Task: estimate the r²SCAN result for PaCo2Si2 (space group I4/mmm, tetragonal).
Answer: volume 14.7 Å³ per atom

Q: What does HSE give for ThNBr (space group P4/nmm, tetragonal)?
A: The calculated energy band gap is 3.51 eV.